Calculated properties

According to r2SCAN meta-GGA, the vacancy-Mo pair ($\mathrm{V_{Se}}$–$\mathrm{Mo_{W}}$) in 2H-tungsten diselenide [P6$_3$/mmc, no. 194] (2H polytype, at the measured lattice, charge 0, atom: Se with 1 Mo at 2.49 Å and 2 W at 2.49 Å, 2.5 Å from the defect) has a Bader charge of Se (ground state) of -0.52 e and a change in the Bader charge of Se (from the perfect crystal) of 0.02 e.